Simulation summary

WC predicts that tetragonal ordered Na₀.₅Li₀.₅AuSe [P4mm, no. 99] has a frequency of the lowest Γ-point optical mode (negative values denote imaginary frequencies) of -68.61 1/cm. RPBE predicts that alpha-GeTe [R3m] has a frequency of the lowest Γ-point optical mode (negative values denote imaginary frequencies) of 102.7 1/cm. rev-vdW-DF2 gives trigonal PtZrS₂Se₂ [P-3m1, no. 164] a frequency of the lowest Γ-point optical mode (negative values denote imaginary frequencies) of 28.85 1/cm. PET-OMAD-S (machine-learned potential) predicts that alpha-Sn [Fd-3m, no. 227] (uniaxial [001] strain of -1.6%) has a frequency of the lowest Γ-point optical mode (negative values denote imaginary frequencies) of 182.9 1/cm. r2SCAN predicts that cubic ordered Sn₀.₂₅Si₀.₇₅C [P-43m, no. 215] (uniaxial [111] strain of -1.2%) has a frequency of the lowest Γ-point optical mode (negative values denote imaginary frequencies) of 228.3 1/cm, an orientationally averaged electronic relative permittivity εr,∞ of 7.316 and a polarization-averaged long-wavelength refractive index of 2.705. LDA gives Te-I a frequency of the lowest Γ-point optical mode (negative values denote imaginary frequencies) of 81.29 1/cm. SevenNet-l3i5+D3(BJ) (machine-learned potential) gives cubic perovskite MgKF₃ a frequency of the lowest Γ-point optical mode (negative values denote imaginary frequencies) of 150.6 1/cm. PBEsol predicts that tetragonal Al₂NP [P-4m2, no. 115] has a frequency of the lowest Γ-point optical mode (negative values denote imaginary frequencies) of 210.2 1/cm. PBEsol predicts that Ga3AlN4 [P3m1] (+1% biaxial strain in the (0001) plane) has a frequency of the lowest Γ-point optical mode (negative values denote imaginary frequencies) of 107.5 1/cm. MACE-MPA-0+D3(BJ) (machine-learned potential) gives monoclinic ordered In₁.₅Al₀.₅O₃ [Cm, no. 8] a frequency of the lowest Γ-point optical mode (negative values denote imaginary frequencies) of -64.35 1/cm. SevenNet-0+D3(BJ) (machine-learned potential) gives orthorhombic ordered Sn₀.₅Si₀.₅HfO₄ [Cmm2, no. 35] a frequency of the lowest Γ-point optical mode (negative values denote imaginary frequencies) of 95.88 1/cm. SevenNet-0 (machine-learned potential) predicts that rhombohedral ordered Mg₀.₂₅Cd₀.₂₅Zn₀.₅O [R3m, no. 160] has a frequency of the lowest Γ-point optical mode (negative values denote imaginary frequencies) of 47.21 1/cm.